Calculated properties

Crystal, Case, Theory, Remark, Result
reconstructed F-terminated a-SiO2 surface, "one impact of a neutral 25 eV Kr atom, incident along the surface normal, aim point 0.1 Å from the topmost Si, trajectory 0.89 Å from F (0.8 Å above the top) and 0.10 Å from Si (0.4 Å below the top), T = 0 K, at peak force on the projectile", r²SCAN molecular dynamics, "one trajectory, not a mean; a learned potential made the glass", "force on the incident particle 17.5 eV/Å; distance between the projectile and the nearest Si atom 1.89 Å; depth of the projectile relative to the highest host atom (positive below, negative above) -1.05 Å"
"Si0.5Ge0.5(100)-(2×1), with one Cl on each dimer atom", "one impact of a neutral 25 eV Xe atom, incident along the normal, on a line that passes 0.53 Å from Cl 2.0 Å above the top and 1.22 Å from Ge at the top, slab at 0 K, at the moment of the greatest force on the projectile", r²SCAN molecular dynamics, "one trajectory, not a mean", force on the incident particle 19.9 eV/Å; distance between the projectile and the nearest Cl atom 2.04 Å; projectile kinetic energy 11.72 eV